## Zr4GaC2S (space group P-6m2)
r²SCAN results
density of states within about 0.2 eV of the Fermi energy: 0.246 states/eV per atom

## TaW2B6 (space group R-3m), -0.5% uniaxial strain along [11-20]
DFT-LDA results
density of states within about 0.2 eV of the Fermi energy: 0.305 states/eV per atom

## SnHf2 (space group I4/mmm)
DFT-LDA results
density of states within about 0.2 eV of the Fermi energy: 0.512 states/eV per atom
avg. Fermi velocity v_F: 3.338 10⁵ m/s

## Rh2LaSi2N (space group I4/mmm), (100) biaxial strain, ε = +4.5%
OFR2 results
density of states within about 0.2 eV of the Fermi energy: 0.459 states/eV per atom
strain energy E_s: 50.41 meV/atom
average in-plane stress (tensile positive): 10.60 GPa